Simulation summary

IrTiSi (space group Pnma), r2SCAN cell and atomic positions, with c > a > b / r2SCAN + SOC + Boltzmann transport with a constant mean free path (remark: the same calculation in r2SCAN missed its lab check; a component's sign depends on the scattering that is assumed) / ordinary Hall coefficient for B ∥ a and ωcτ ≪ 1 at 295 K (RH < 0 for electrons): -1.41 ×10⁻¹⁰ m³/C / ordinary RH (B ∥ b, B → 0, 295 K): -0.669 ×10⁻¹⁰ m³/C / ordinary part of the weak-field Hall coefficient at 295 K for H//c (RH < 0 if electron-like): -1.63 ×10⁻¹⁰ m³/C / ordinary Hall coefficient R0 in the weak-field limit at 295 K, averaged over directions (negative for electron-like carriers): -1.24 ×10⁻¹⁰ m³/C
Nb3AsTe3 (space group P63/m), geometry optimized at the r²SCAN level / HSE06 + Boltzmann transport with a constant relaxation time (remark: the same calculation in r2SCAN missed its lab check on Hall coefficients for a constant mean free path; so anisotropic that a polycrystal's value can lie far from the mean) / ordinary Hall coefficient for B ∥ a and ωcτ ≪ 1 at 295 K (RH < 0 for electrons): -23.6 ×10⁻¹⁰ m³/C / ordinary part of the weak-field Hall coefficient at 295 K for H//c (RH < 0 if electron-like): -28.6 ×10⁻¹⁰ m³/C / ordinary Hall coefficient R0 in the weak-field limit at 295 K, averaged over directions (negative for electron-like carriers): -25.3 ×10⁻¹⁰ m³/C
NbO (space group Pm-3m), geometry optimized at the r²SCAN level / LAK + Boltzmann transport with a constant mean free path (remark: the same calculation in r2SCAN missed its lab check; the mean Hall coefficient's sign depends on the scattering that is assumed) / low-field ordinary Hall constant at 295 K (positive if hole-like): -0.721 ×10⁻¹⁰ m³/C
IrGe (space group Pnma), cell setting with b < a < c / r2SCAN + Boltzmann transport with electron-phonon scattering (remark: this method missed its lab check on Hall coefficients for a constant mean free path; so anisotropic that a polycrystal's value can lie far from the mean) / ordinary Hall coefficient for B ∥ a and ωcτ ≪ 1 at 295 K (RH < 0 for electrons): 1.30 ×10⁻¹⁰ m³/C / ordinary RH (B ∥ b, B → 0, 295 K): 2.37 ×10⁻¹⁰ m³/C / ordinary part of the weak-field Hall coefficient at 295 K for H//c (RH < 0 if electron-like): 1.71 ×10⁻¹⁰ m³/C / ordinary Hall coefficient R0 in the weak-field limit at 295 K, averaged over directions (negative for electron-like carriers): 1.79 ×10⁻¹⁰ m³/C / phonon-limited Hall mobility at 295 K from direction-averaged transport coefficients: 5.3 cm²/(V s)